Computed values

| Crystal | Space group | Case | lab value | Theory | Remark | Ionization energy [eV] |
|---|---|---|---|---|---|---|
| (100)-oriented SnSiO₄ surface | P-42₁m, No. 113 | 4.4 Å film | - | LDA | - | 8.25 |
| (11-20)-oriented Al₂AsSb surface | R3m, No. 160 | 6.3 Å film | - | r2SCAN+rVV10 | - | 5.34 |
| (100)-oriented double perovskite strontium magnesium tungstate surface | I4/m, No. 87 | 5.6 Å film | - | GGA-PBEsol | - | 4.95 |
| GeC (germanium carbide) | P6₃/mmc, No. 194 | freestanding sheet, 1 layer | - | rev-vdW-DF2 | - | 5.01 |
| KC (potassium carbide) | Immm, No. 71 | (100) surface, 4.7 Å film | - | PBE+D3 | - | 3.62 |
| (11-20)-oriented wurtzite zinc telluride surface | - | 8.5 Å film | ZnTe (phase not stated): ionisation energy = 5.76 eV (photothreshold) | LDA | - | 5.51 |
| SnF₂ (tin difluoride) | P4₁2₁2, No. 92 | (001) surface, 10.6 Å film | - | GGA-PBE | - | 5.58 |
| (11-20)-oriented TiSiC₂ surface | P3m1, No. 156 | 9.7 Å film | - | PW91 | - | 4.29 |
| GeSe (germanium(II) selenide) | - | freestanding sheet | - | LDA | - | 4.39 |
| Janus SnSSe | - | freestanding sheet, 2 layers | - | r2SCAN+D3(BJ) | doubtful | 6.68 |
| Ba₂LaTaO₆ (barium lanthanum tantalum oxide) | C2/m, No. 12 | (010) surface, 6.1 Å film | - | GGA-PBE | - | 4.50 |
| K₂NaAlAs₂ (potassium sodium aluminum arsenide) | Ibam, No. 72 | (010) surface, 15.1 Å film | - | r²SCAN | - | 2.04 |
| Li2SiO3 | Cmc21 | (110) surface, 14.0 Å film | - | PBEsol+D3 | - | 5.70 |
| Sb₃InGa₂Se₆Te₃ | - | freestanding sheet | - | r2SCAN+rVV10 | doubtful | 4.60 |
| (11-20)-oriented ilmenite-type magnesium metastannate surface | - | 7.9 Å film | - | HSE | - | 7.91 |
| LiO₄Br | - | chlorine atom occupying a bromine lattice site in a sheet, 1 in 4 | - | HSE | - | 9.56 |
| (110)-oriented 3C-carborundum surface | F-43m, No. 216 | 10.8 Å film, hydrogen-capped | - | GGA-PBEsol | - | 5.07 |
| In2AlSb2As | P3m1 | (11-20) surface, 11.1 Å film | - | r2SCAN+rVV10 | - | 5.01 |
| BiSb₃S₃Te₃ | - | freestanding sheet | - | HSE06@PBE | doubtful | 5.15 |
| (100)-oriented Si₅C surface | I-4m2, No. 119 | 5.3 Å film, hydrogen-capped | - | GGA-PBEsol | - | 4.10 |
| AlBN2 | Cm | (010) surface, 5.3 Å film | - | GGA-PBE | - | 5.02 |
| Bi₃SbTe₆ | Cm, No. 8 | freestanding sheet, 1 layer | - | PBE+D3(BJ) | - | 5.23 |
| SnGeSb4Te8 | C2/m | sheet, 1 layer | - | HSE06@PBE | - | 4.86 |
| TaNbP₂ (tantalum niobium phosphide) | Pc, No. 7 | (010) surface, 14.1 Å film | - | GGA-PBE | - | 4.09 |
| CdPSe₃ | R-3, No. 148 | freestanding sheet, 1 layer | - | LDA | - | 5.82 |
| (11-20)-oriented Al₂NP surface | P3m1, No. 156 | 5.2 Å film | - | r²SCAN | - | 5.57 |
| CdI2-type MgBr2 | P-3m1 | sheet, 3 layers | - | PBE+D3(BJ) | - | 7.31 |
| (010)-oriented AlInB₂Sb₄ surface | Cm, No. 8 | 4.0 Å film | - | PBE+D3(BJ) | - | 5.04 |
| CdZnO₂ (cadmium zinc oxide) | Pmn2₁, No. 31 | (100) surface, 10.2 Å film | - | PBEsol+D3(BJ) | - | 5.61 |
| K₂S₃ (dipotassium trisulfide) | Cmc2₁, No. 36 | (100) surface, 7.1 Å film | - | PBE0@PBE | - | 5.73 |
| BiSb3Se4Te2 | Pm | sheet, 1 layer | - | HSE | - | 5.85 |
| LiCaN | Pnma | (010) surface, 7.3 Å film | - | PBEsol+D3 | - | 3.07 |